DFT results

- Ni3Co2Fe3 (Pm): DFT (PBEsol) mean interatomic distance between cobalt and its 12 nearest neighbouring atoms 2.466 Å, mean interatomic distance between nickel and its 12 nearest neighbouring atoms 2.471 Å
- Ru5Co4Rh3 (C2): DFT (PBEsol) mean interatomic distance between cobalt and its 12 nearest neighbouring atoms 2.579 Å, mean interatomic distance between ruthenium and its 12 nearest neighbouring atoms 2.592 Å
- Co9Ag2Cu (Pm): DFT (PBEsol) mean interatomic distance between cobalt and its 12 nearest neighbouring atoms 2.517 Å
- CuCo4IrMoW (Pm): r2SCAN meta-GGA mean interatomic distance between cobalt and its 12 nearest neighbouring atoms 2.569 Å, mean interatomic distance between copper and its 12 nearest neighbouring atoms 2.577 Å